Simulation summary

Within G₀W₀@r2SCAN, V₂W₈Mo₂O₃₅ (P1̄) is found to have a calculated G0W0 band gap of 2.46 eV.
Sr₃Ge₂(100) (P4/mbm) was studied in r²SCAN, where its specific surface energy equals 0.63 J m-2.
GeSb₆ (R3̄m) was studied in a learned potential, on a structure that the potential relaxed and DFT didn't, where its mean atomic volume of the structure optimised with a machine-learned potential and not with DFT equals 27.04 Å^3/atom, its MLFF formation energy E_form of the MLFF-optimised structure without DFT re-optimisation equals 0.085 eV atom⁻¹ and its ML-potential decomposition energy (negative if stable, structure relaxed by the potential and not by DFT) equals 85 meV/atom.
Within r2SCAN+rVV10, NiAs-type MnBi(112̄2) is found to have a workfunction of 4.23 eV.
Within r2SCAN+rVV10, Cs3ScBr6 (R-3c) is found to have a hole self-trapping energy of 0.78 eV and a hole polaron level above the VBM of 2.24 eV.
Li₃Ti₃V₅Co₈Si₈(121) (Pmm2) (no spin) was studied in r²SCAN (remark: may be polar), where its specific surface energy equals 2.54 J m-2.
Within r²SCAN, Nb₅CoGa₂(101) (I4/mcm) is found to have a workfunction of 4.07 eV.
Within r2SCANh, LiIn₅Se₄S₄ (F4̄3m) is found to have a volume per atom of 23.8 Å^3/atom.